DFT results

| Formula | Case | Functional | Remark | Mean ICOHP in the starting surface of the platinum–platinum back bonds that remain intact, surface Pt subsequently bonded to 1 added Cl [eV] | Average back-bond ICOHP to Pt after surface modification (unbroken bonds, surface Pt with 1 added Cl) [eV] |
|---|---|---|---|---|---|
| initially clean Pt(111) after adsorption of 7.5 Cl atoms per nm² | 0.80 nm² supercell | r2SCAN+rVV10 | from a provisional projection; r2SCAN+rVV10's magnetism here may be an artefact | -1.08 | -1.01 |